Simulation summary

Ti_Zn + H near the interface of amorphous HfO2 on amorphous InGaZn4O7, distance from interface 1 into the amorphous InGaZn4O7: 2.0 Å
functional: HSE06
remark: one site in one model; an unsure charge correction; not checked against measurements
binding energy versus interstitial H 5.8 Å into amorphous InGaZn4O7, positive if bound, p-type limit with EF at the a-InGaZn4O7 VBM: 0.56 eV
E_bind (> 0 if bound) relative to interstitial H 5.8 Å into amorphous InGaZn4O7, EF at CBM (a-InGaZn4O7): 0.56 eV